Calculated properties

formula & symmetry & system & method & result \\
\hline
SnGeSe4 & - & sheet & SCAN & calculated energy gap 0.42 eV \\
HfAl2PbO6 & R32 & - & DFT-r2SCAN & effective mass of electrons 0.90 m₀ \\